1. InGaZnO4 with an amorphous structure, O atom (bonded to 2 In, 1 Ga and 1 Zn; 2.90 Å from the defect) at an O vacancy holding two H (charge 0; as two H on metals; the missing O was bonded to 2 In and 1 Ga; nearest metals In at 2.0 Å, Ga at 2.0 Å, In at 2.9 Å, Ga at 3.6 Å and Ga at 3.9 Å): r2SCAN meta-GGA (remark: not checked against measurements; a learned potential made the glass; includes a lasting rearrangement of the glass; with the core hole its sign may differ) initial-state O 1s core-level binding energy shift relative to the O average in the defect-free film 0.28 eV, initial-state O 1s core-level shift (CLS) from the same atom's binding energy in the pristine structure -0.10 eV
2. Zn in place of one Ti atom 4.0 Å below the Al-terminated Al3Ti(110) surface: rev-vdW-DF2 (remark: this method missed its lab check on pure metals) E_f(Zn_Ti) with respect to solid Zn and Ti 1.71 eV
3. PH3 adsorbed on hydroxylated rutile SnO2(110), with 4.7 terminal OH and 4.7 bridging OH per nm², coverage 0.78 per nm², intact: r²SCAN+rVV10 nearest nonbonded approach of adsorbate P to surface H 2.38 angstrom, maximum change in P–H bond length upon adsorption -0.006 angstrom
4. Al(acac)(CH3)2 on the Mo(321) surface, acac: acetylacetonate: rev-vdW-DF2 (remark: this method missed its lab check on binding energies; some starts fell apart, so it may be short-lived) harmonic free energy of adsorption at 10 Pa and 200 °C -2.04 eV, harmonic free energy of adsorption at 10 Pa and 300 °C -1.71 eV, harmonic free energy of adsorption at 10 Pa and 400 °C -1.39 eV
5. OH-covered amorphous HfO2 (6.7 nm⁻²), etch step HF(g) → F (on 1 Hf) + H (on 1 O) (HF splitting its H-F bond, starting over Hf and O), cell area 1.19 nm²: r²SCAN+rVV10 (remark: not checked against measurements; one patch of a glass that a learned potential made; other bonds change too) relative energy of the most energetically favourable product found for the same dissociation (separated reactants taken as zero, bonding possibly unlike that in the equation) -1.18 eV
6. clean GaN(10-10), reaction In (adatom) + Ga (top layer) → In (top layer) + Ga (adatom) (an adatom's exchange into the top layer), 1.32 nm² cell: HSE06-D3(BJ)//r²SCAN+rVV10 (remark: not checked against measurements) forward reaction barrier, Ea,fwd 2.15 eV, Ea,rev 1.28 eV
7. an O vacancy in amorphous In-Ga-Zn oxide (In:Ga:Zn = 1:4:1), 174-atom sample no. 5: HISS + transition-state theory with r²SCAN prefactors (remark: a learned potential made the glass; not checked against measurements; the highest saddle's energy is only estimated) base-10 logarithm of the defect diffusivity in cm²/s at 100 °C in the +2 charge state -26.2, base-10 logarithm of the defect diffusivity in cm²/s at 200 °C in the +2 charge state -20.8, base-10 logarithm of the defect diffusivity in cm²/s at 300 °C in the +2 charge state -17.3, base-10 logarithm of the defect diffusivity in cm²/s at 400 °C in the +2 charge state -14.8
8. amorphous In-Ga-Zn oxide (In:Ga:Zn = 10:1:1), In atom (bonded to 5 O at 2.06 to 2.21 Å) (the 3rd highest in coupling of 3 such), defect-free, quenched sample 1: r2SCAN meta-GGA (remark: such values missed their lab check, which had only other elements; a learned potential made the glass) quadrupole coupling constant C_Q of ¹¹⁵In -280 MHz, EFG tensor asymmetry 0.42
9. Ge(001)-(2×1)-Cl surface, neutral Sb atom on Ge's site, surface supercell of 1.28 nm²: rev-vdW-DF2//r²SCAN+rVV10 (remark: r2SCAN+rVV10 missed its lab check) segregation energy from the ninth atomic layer to the top atomic layer, with that site's Cl gone to the gas as ½ Cl2 (negative if favourable) 0.22 eV
10. Mn solute at a Σ17 [001](410) symmetric tilt GB in fcc Cu, Cu-site substitution at the loosest site, GB area per solute 0.79 nm²: r2SCAN meta-GGA (remark: this method missed its lab check) energy change on moving the solute from a substitutional site in bulk Cu to the segregation site -0.58 eV
11. fluorine-on-oxygen substitutional defect in amorphous indium-gallium-zinc oxide (In:Ga:Zn molar ratio of 5:1:6), O site originally coordinated by two Zn at 1.90 and 1.93 Å and one In at 2.09 Å: HSE06 hybrid DFT (remark: a learned potential made the glass; not checked against measurements; one site in one model; the ion has left its site, so it's more like an interstitial near a neutral vacancy; includes a lasting rearrangement of the glass) transition level (+/-) below Ec -1.01 eV
12. H interstitial in amorphous Ga-Zn-O (Ga:Zn = 1:1), S1 (162-atom structural model): HISS + transition-state theory with r²SCAN prefactors (remark: a learned potential made the glass; the activation energy is too high, to judge by measurements) lg(D / cm² s⁻¹) at 100 °C, Fermi level at EC, with trapping at charge -1 -30.4, lg(D / cm² s⁻¹) at 200 °C, Fermi level at EC, with trapping at charge -1 -24.0, lg(D / cm² s⁻¹) at 300 °C, Fermi level at EC, with trapping at charge -1 -19.9, lg(D / cm² s⁻¹) at 400 °C, Fermi level at EC, with trapping at charge -1 -16.9